Computed values

According to r2SCAN+rVV10, the C₂H₄/Ge(100) adsorption system, bare p(2×2) substrate with buckled dimers (adsorbed without dissociation, 0.78/nm²) (remark: this method missed its lab check) has an E_ads (negative for stable adsorption) of -1.44 eV. According to optB88-vdW//rev-vdW-DF2, HCOOH(ads) on O-precovered Mo(110) with an O areal density of 10.7 × 10^14 cm⁻² (1.12 nm² of surface per periodic cell) (remark: the same calculation in rev-vdW-DF2 missed its lab check on clean surfaces; the layer rearranges into a lower form than its reference) has an adsorption energy (negative values indicate binding) of -1.17 eV and a change in adsorption energy relative to the clean surface (positive = weaker binding) of 0.55 eV. At the rev-vdW-DF2 level, TiBr4 adsorbed on bare NiAl(110) (coverage 1.08 per nm², intact) (remark: the same calculation in r2SCAN+rVV10 missed its lab check) shows an E_ads (negative for stable adsorption) of -1.72 eV. According to r2SCAN+rVV10, GaMe3 adsorbed on bare α-Al2O3(0001) (coverage 0.73 per nm², intact) (remark: not checked against measurements; at best metastable, as a reacted form is lower in r2SCAN+rVV10) has an E_ads (negative for stable adsorption) of -1.80 eV. At the r2SCAN+rVV10 level, CF₃COOH/NH-terminated TiN(111), NH filling the next N layer (adsorbed without dissociation, 1.08/nm²) (remark: not checked against measurements; an idealized termination) shows an E_ads (negative for stable adsorption) of -0.69 eV. At the RPBE-D3//r2SCAN+rVV10 level, iPrOH adsorbed on bare Cu2O(111) (adsorbed without dissociation, 0.81/nm²) shows an E_ads (negative for stable adsorption) of -1.35 eV. At the ωB97M-V//r2SCAN+rVV10 level, BF₃/wz-ZnO(101̄0), hydroxylated (terminal OH: 3.0 nm⁻², bridging OH: 3.0 nm⁻², H₂O: 3.0 nm⁻²) (adsorbed without dissociation, 0.75/nm²) (remark: not checked against measurements) shows an E_ads (negative for stable adsorption) of -1.56 eV. At the RPBE//rev-vdW-DF2 level, AlClI2 adsorbed on Al/Ir-terminated IrAl(110) (remark: the same calculation in rev-vdW-DF2 missed its lab check) shows an adsorption energy (negative values indicate binding) of -1.98 eV and a ΔE_f [Al(s), HCl(g), HI(g), H₂(g) reference] of -4.72 eV. At the HSE06-D3//r2SCAN+rVV10 level, AlMe2Cl adsorbed on bare anatase TiO2(001) (coverage 0.78 per nm², intact) (remark: not checked against measurements; the real surface's reconstruction is left out; counts from the monomer, though the vapour can be largely dimers; at best metastable, as a reacted form is lower in r2SCAN+rVV10) shows an E_ads (negative for stable adsorption) of -3.35 eV. According to r2SCAN+rVV10//rev-vdW-DF2, AlH2(iPr-amd) adsorbed on Cu(111) (iPr-amd: N,N'-diisopropylacetamidinate) (remark: the same calculation in rev-vdW-DF2 missed its lab check; some starts fell apart, so it may be short-lived) has an adsorption energy (negative values indicate binding) of -2.28 eV and a ΔE_f [Al(s), CH₄(g), NH₃(g), H₂(g) reference] of 4.90 eV. According to ωB97M-V//r2SCAN+rVV10, BuSH adsorbed on bare monoclinic WO3(001) (adsorbed without dissociation, 0.92/nm²) (remark: not checked against measurements) has an E_ads (negative for stable adsorption) of -1.23 eV. According to r2SCAN+rVV10, benzotriazole adsorbed on bare NiSi(010), in the setting Pnma, whose b is the shortest axis (adsorbed without dissociation, 0.89/nm²) (remark: not checked against measurements; the thin slab distorts; the surface is metastable, as it has a lower form) has an E_ads (negative for stable adsorption) of -2.07 eV. According to rev-vdW-DF2//r2SCAN+rVV10, RuCp2 adsorbed on hydroxylated monoclinic ZrO2(-111), with 4.5 bridging OH per nm² (coverage 0.75 per nm², intact) (remark: not checked against measurements) has an E_ads (negative for stable adsorption) of -0.69 eV. At the RPBE//rev-vdW-DF2 level, SiI₄/NbSi₂(101̄2) (Si-terminated) (remark: the same calculation in rev-vdW-DF2 missed its lab check; some starts fell apart, so it may be short-lived) shows an adsorption energy (negative values indicate binding) of 0.30 eV and a formation energy w.r.t. HI(g) + SiH₄(g) + H₂(g) of -2.02 eV. According to HSE06-D3//r2SCAN+rVV10, Zr(NEtMe)4 adsorbed on Si(100)-(2×1), with one F on each dimer atom (coverage 0.42 per nm², intact) (remark: not checked against measurements; partly dissociated, with a bond stretched by over 18%; at best metastable, as a reacted form is lower in r2SCAN+rVV10) has an E_ads (negative for stable adsorption) of -1.53 eV. According to ωB97M-V//r2SCAN+rVV10, GaMe3 adsorbed on bare amorphous InGaZnO4 (adsorbed without dissociation, 0.86/nm²) (remark: not checked against measurements; one small patch, and a learned potential made the glass; at best metastable, as a reacted form is lower in r2SCAN+rVV10) has an E_ads (negative for stable adsorption) of -1.64 eV. At the r2SCAN+rVV10 level, COS adsorbed on bare Co(0001) (coverage 1.19 per nm², intact) (remark: this method missed its lab check; at best metastable, as a reacted form is lower in r2SCAN+rVV10) shows an E_ads (negative for stable adsorption) of -0.51 eV. According to RPBE-D3//r2SCAN+rVV10, SiCl₄ on defective single-layer MoS₂ (unsupported), with 1 in 16 S sites of the top S layer vacant (adsorbed without dissociation, 0.72/nm²) (remark: not checked against measurements) has an E_ads (negative for stable adsorption) of -0.48 eV. At the r2SCAN+rVV10 level, Ir(acac)3 adsorbed on bare Ir(111) (adsorbed without dissociation, 0.63/nm²) (remark: this method missed its lab check) shows an E_ads (negative for stable adsorption) of -2.62 eV. According to rev-vdW-DF2, SiI₃OCH(CH₃)₂* on Si-terminated TiSi₂(021) (C49 phase, cell with a < c < b) (remark: this method missed its lab check) has an adsorption energy (negative values indicate binding) of -0.81 eV and a formation energy with gas-phase CH₄, H₂O, SiH₄, HI and H₂ molecules as reference of -1.64 eV. According to ωB97M-V//r2SCAN+rVV10, Mo(NMe2)4 adsorbed on dried amorphous SiO2, with strained, exposed Si and 1.4 free OH per nm² (adsorbed without dissociation, 0.69/nm²) (remark: the same calculation in r2SCAN+rVV10 missed its lab check; its spin isn't that in which it was relaxed; not fully relaxed; one small patch, and a learned potential made the glass; the surface is metastable, as it has a lower form; at best metastable, as a reacted form is lower in r2SCAN+rVV10) has an E_ads (negative for stable adsorption) of -2.34 eV. At the rev-vdW-DF2 level, SiH₄ on 1 ML fcc-site H preadsorbed on Ru(0001) (adsorbed without dissociation, 0.99/nm²) (remark: not checked against measurements) shows an E_ads (negative for stable adsorption) of -0.19 eV. At the rev-vdW-DF2 level, SiF₄ on the bare tungsten (110) surface (adsorbed without dissociation, 0.88/nm²) (remark: the same calculation in r2SCAN+rVV10 missed its lab check; partly dissociated, with a bond stretched by over 18%; at best metastable, as a reacted form is lower in r2SCAN+rVV10) shows an E_ads (negative for stable adsorption) of -0.73 eV. According to r2SCAN+rVV10, atomic O adsorbed on aminated monoclinic HfO2(001), with 3.8 bridging NH2 and 3.8 bridging OH per nm² (adsorbate loading of 0.95 per nm²) (remark: not checked against measurements; the surface is metastable, as it has a lower form; at best metastable, as a reacted form is lower in r2SCAN+rVV10; a bond of the surface opens) has an E_ads (negative for stable adsorption) of -3.09 eV and a ΔE_ads relative to ½ O₂(g) of -0.26 eV.